Computed values

LAK on r2SCAN geometries gives an O atom (bonded to 1 In, 1 Ga and 2 Zn; 2.94 Å from the defect) at an O vacancy (charge 0; the missing O was bonded to 1 In, 1 Ga and 2 Zn; nearest metals Ga at 1.5 Å, In at 1.9 Å, Zn at 2.4 Å, Zn at 2.5 Å and Zn at 3.6 Å) in amorphous InGaZnO4 of low density (5.24 g/cm³) (remark: such values missed their lab check; a learned potential made the glass) a nuclear quadrupole coupling constant C_Q of ¹⁷O of 3.05 MHz.